DFT results

At the LAK on r2SCAN geometries level, a Zn atom (bonded to 4 O at 1.92 to 2.22 Å) in amorphous InGaZnO4 of low density (5.53 g/cm³) (defect-free, quenched sample 2) (remark: such values missed their lab check; a learned potential made the glass) shows an electric quadrupole interaction constant C_Q(⁶⁷Zn) of -26.5 MHz.